[rev-vdW-DF2] α-cristobalite SiO2(101) slab bearing 4.9 single silanols (≡Si-OH) per square nanometer of surface, band of the symmetric C-H stretch of CH3 bonded to Si (3 modes per cell) at the reacting site before the step O-SiMe3* + Sn(NMe2)4 → O-Sn(NMe2)3* + SiMe3(NMe2) (earlier: SiMe3(NMe2) binds at O-H and loses NMe2 as HNMe2), lateral cell size 1.6 nm² (remark: not checked against measurements): infrared intensity (per cell, field normal to the surface) = 2.5 km/mol
[r2SCAN+rVV10] hydroxylated m-HfO2(-111) (2.3 terminal OH and 2.3 μ-OH per nm²), band of the O-H stretch of hydrogen-bonded OH bonded to two Hf (the higher in wavenumber of 2 such; one mode per cell) at the reacting site before the step O-H* + O-MoO2Cl* → (O)2MoO2* + HCl (earlier: MoO2Cl2 binds at O-H and loses Cl as HCl), lateral cell size 1.3 nm² (remark: not checked against measurements; other bonds also changed, which the equation doesn't show): infrared intensity (per cell, field normal to the surface) = 24 km/mol
[PBEsol] clean Si(001)-(2×1) surface, band of the scissor of SnH2 bonded to Ge (one mode per cell) at the reacting site after the step SnH4(g) → SnH3* + H* (at neighbouring atoms of two dimers in one row (bare Si and bare Ge)), lateral cell size 2.4 nm² (remark: not checked against measurements; the product may have lower forms; rough, from few k-points): infrared intensity (per cell, summed over both in-plane directions) = 230 km/mol
[rev-vdW-DF2] adsorbate-free Ru(0001), band of the antisymmetric C-H stretch of CH3 bonded to Al and Ru (one mode per cell) at the reacting site after the step AlMe3 → AlMe2* + Me*, lateral cell size 1.0 nm² (remark: not checked against measurements; the product may have lower forms): infrared intensity (per cell, field normal to the surface) = 0.3 km/mol
[PBEsol] InGaZnO4 (amorphous, surface OH: 6.9 nm⁻²), band of the twist of SiH2 bonded to two O (mixed with the bend of OH bonded to two Zn; one mode per cell) at the reacting site after the step O-H* + O-SiH2(NEt2)* → (O)2SiH2* + HNEt2 (earlier: SiH2(NEt2)2 binds at O-H and loses NEt2 as HNEt2), lateral cell size 1.2 nm² (remark: not checked against measurements; one small patch, and a learned potential made the glass; the product may have lower forms; rough, from few k-points): infrared intensity (per cell, summed over both in-plane directions) = 22 km/mol